Simulation summary

With DFT (r2SCAN), we obtain for HfWMn (Imma, #74) a resistivity–mean free path product along the worst axis of 61.8 ×10⁻¹⁶ Ω m².